- a free-standing (010) film of 6 cation layers cut from polar orthorhombic (Pca21) ZrO2, polar axis c, with 1 NH3 taken up on each face per 27 Å² cell: r2SCAN+rVV10 (remark: not checked against measurements; the bare film is only metastable) average adsorption energy E_ads per NH3 molecule, referenced to the clean slab (negative if favourable) -1.590 eV
- freestanding HfO2 membrane with (010) faces and 6 cation layers, derived from the antipolar orthorhombic Pbca polymorph, Miller indices referred to a 10.0 × 5.2 × 5.0 Å cell, NH substituted for O, 2 per 50 Å² surface cell on each side: r2SCAN+rVV10 (remark: not checked against measurements; the bare film is only metastable) formation energy per NH replacing one O of the pristine slab, using NH3 and producing H2O (negative if favorable) 0.865 eV